Simulation summary

crystal, space group, case, theory, remark, result
a-SiO2 terminated by OH at an areal density of 4.1 nm⁻², -, "band of the bend of OH bonded to Si (mixed with the Si-O stretch of OH bonded to Si; the lower in wavenumber of 2 such; one mode per cell) at the reacting site after the step O-H* + SiMe3(NMe2) → O-SiMe2(NMe2)* + CH4, A_cell = 1.5 nm²", PBEsol, "not checked against measurements; one small patch, and a learned potential made the glass; the product may have lower forms", absolute IR intensity A per cell (E-field perpendicular to the surface) 14 km/mol
CaTiO3–CaZrO3 perovskite superlattice with (111) orientation, -, "period: 1 + 1 cation planes, stress: zero, space group: P21/c", r2SCAN+rVV10, not checked against measurements, Zr effective coordination number 6; largest Zr displacement magnitude u_max from ideal positions 0.00 Å; average Ti bond length 1.966 Å; d_min of Ti bonds 1.962 Å; Ti effective coordination number 6; largest Ti displacement magnitude u_max from ideal positions 0.00 Å
chlorine substituting for oxygen in amorphous InGaZnO4 with a low density of 5.24 g/cm³, -, "O site originally coordinated by two Ga (1.86, 1.90 Å) and two Zn (2.03, 2.27 Å), Fermi level at the CBM, relative to ½Cl2 and ½O2", HSE06, a learned potential made the glass; not checked against measurements; one site in one model; it settled at another place or with other bonds; includes a lasting rearrangement of the glass, energy of formation for charge state +1 1.63 eV
aqueous [Y(C2H4NO2)2(H2O)4]⁺, -, "dodecahedral, singlet, ligand bound by 2 amine N and 2 carboxyl O; ligand, in any protonation state: glycinate", B3LYP-D4/C-PCM with no outer waters, -, Y-O(carboxy) bond length 2.300 Å; shortest bond length from Y to the ligand's amine N 2.502 Å; d_max(Y–N_amine) 2.508 Å; distance from Y to the nearest coordinated water oxygen 2.424 Å; greatest yttrium–oxygen bond length to an aqua ligand 2.448 Å
monoclinic ZrO2, P21/c, "Nb on Zr's site next to interstitial O, in its lowest form at each charge", r2SCAN, not checked against measurements, "algebraically smallest eigenvalue of Pij, the elastic dipole tensor, in the -1 charge state with EF at the valence-band edge (positive if the crystal expands) -6.6 eV; intermediate principal value of the force dipole tensor (elastic dipole, positive for dilation of the crystal) in the -1 charge state, EF at the valence band top -4.2 eV; maximum eigenvalue of the elastic dipole tensor Pij for q = -1 and EF = E_VBM (positive = expansive) 4.0 eV"
Ta4N5, I4/m, interstitial Hf, RPBE on r2SCAN geometries, not checked against measurements; it pushes an atom of Ta off its site, solution energy of Hf relative to bulk Hf -0.38 eV
non-crystalline Ru36W54C10, -, liquid-quenched, PBEsol, a learned potential made the glass, typical nearest-neighbour C–C separation 3.47 Å; typical distance from C to its nearest Ru neighbor 2.09 Å; typical distance from C to its nearest W neighbor 2.10 Å; typical nearest-neighbour Ru–Ru separation 2.62 Å; typical distance from Ru to its nearest W neighbor 2.54 Å; typical nearest-neighbour W–W separation 2.66 Å
bulk MgF2 crystal, P42/mnm, etch reaction MgF2(s) + THF(g) → MgF2(THF)(g), r2SCAN+rVV10, -, overall ΔE per removed atom 3.04 eV
first intermediate of Si-N bond cleavage by H2PO4⁻ in the silicon nitride cluster model Si(NH2)(OH)2-N(SiH3)2 in aqueous solution, -, "3 further explicit waters, etchant at 1 mol/L, associative path; at this point: adduct", B3LYP-D4/C-PCM, -, Si–N distance to the leaving group 1.756 Å
Al7BN8, Cm, "substitutional magnesium on the boron site, alloy with ordered site occupancies", DD-RSH-CAM, this method missed its lab check, donor level (+/0) above Ev 0.24 eV; donor level (+/0) below Ec 5.65 eV
Sb_Ta in a-Ta50Si20N30, -, arithmetic mean over sites, r2SCAN, not checked against measurements; a learned potential made the glass; sites were chosen for an easy hop of the host's atom, hopping barrier to a neighbouring vacant Ta site 0.37 eV
dissociation of adsorbed N2H4 into 2 adsorbed NH2 on Ru(0001) with 5.9 preadsorbed C2H5 per nm², -, lateral cell area: 1.02 nm², harmonic transition-state theory on rev-vdW-DF2, this method missed its lab check on clean surfaces' barriers; any barrier to entering the layer is left out, "log10(reaction probability per collision from the gas) at 300 °C, site blocking by the layer ignored -2.7"